When the (100) surface of MnFeGaBi (space group Pmn21) (8.2 Å film) is calculated with GGA-PBEsol, the net magnetic moment is 1.30 μB per atom.
When the CsCl-type FeRh(110) surface (film thickness 6.3 Å) is calculated with GGA-PBEsol, the net magnetic moment is 2.10 μB per atom.
When a two-dimensional crystal of NiGa2S4 (space group P-3m1) (1-layer) is calculated with r²SCAN+D3(BJ) (remark: not the ground state), the net magnetic moment is 0.29 μB per atom.
When the β-MnO2(100) surface (film thickness 11.1 Å) is calculated with PW91 (remark: not the ground state), the net magnetic moment is 1.00 μB per atom.
When a (0001)-oriented film of WSi2 (t ≈ 9 Å, outermost W atoms replaced with V) is calculated with GGA-PBE, the net magnetic moment is 0.16 μB per atom.
We ran GGA-PBEsol on MnNiAs2O6 (space group R3m) and found that its net magnetic moment is 0.50 μB per atom.
When VNbO4 (space group Cmmm) is calculated with HSE06, the net magnetic moment is 0.33 μB per atom.
We ran r²SCAN on the NbCrP(001) surface (space group Pnma) (film thickness 3.7 Å) and found that its net magnetic moment is 0.28 μB per atom.
We ran revPBE on the (111) surface of L12 Fe3Ni (space group Pm-3m) (6.1 Å film) and found that its net magnetic moment is 2.12 μB per atom.
We ran GGA-PBEsol on V4GaS8 (space group F-43m) and found that its net magnetic moment is 0.36 μB per atom. In experiments on it, the saturation moment per atom is 0.062 μB.
We ran GGA-PBE on CoIr3C (space group P4/mmm) and found that its net magnetic moment is 0.43 μB per atom.
We ran GGA-PBE on a sheet of Cr2AsPS8 and found that its net magnetic moment is 0.50 μB per atom.
We ran LDA on a (100)-oriented film of MnP (t ≈ 8 Å, outermost P atoms replaced with As) (remark: doubtful) and found that its net magnetic moment is 0.07 μB per atom.
When a (100)-oriented film of VO2 (t ≈ 9 Å, outermost O atoms replaced with S) is calculated with LDA, the net magnetic moment is 0.30 μB per atom.
When the CoCu2(001) surface (space group I4/mmm) (film thickness 16.8 Å) is calculated with GGA-PBE, the net magnetic moment is 0.55 μB per atom.
When a two-dimensional crystal of VPt3Se8 (space group P-3m1) (1-layer) is calculated with PW91, the net magnetic moment is 0.08 μB per atom.
When the L21 VMn2Si(110) surface (film thickness 4.0 Å) is calculated with GGA-PBE (remark: doubtful), the net magnetic moment is 0.68 μB per atom.
We ran GGA-PBE on CoAs (space group Pnma) and found that its net magnetic moment is 0.12 μB per atom.
We ran LDA on the CrGeTe2(100) surface (space group Pnnm) (film thickness 6.8 Å) and found that its net magnetic moment is 1.00 μB per atom.
We ran LDA on a (100)-oriented film of LiFeAs (t ≈ 8 Å, outermost Li atoms replaced with Cd) and found that its net magnetic moment is 0.51 μB per atom.
We ran r²SCAN on the Fe3NiP2(100) surface (space group Pmn2_1) (film thickness 3.5 Å) and found that its net magnetic moment is 1.31 μB per atom.
We ran GGA-PBE on Co6Fe4NiPt (space group Fmm2) and found that its net magnetic moment is 1.74 μB per atom.
We ran PBE+rVV10L on a (111) film of Co (about 8 Å thick, with Ru for the outermost Co) and found that its net magnetic moment is 0.70 μB per atom.
When a (010) film of FeSb2 (about 13 Å thick, with P for the outermost Sb) is calculated with LDA, the net magnetic moment is 0.18 μB per atom.